Computed values

Ti2Ru [I4/mmm, no. 139] by SCAN → enthalpy of formation -0.60 eV per atom
TaGe [P-6m2, no. 187] by vdW-DF → enthalpy of formation 0.02 eV per atom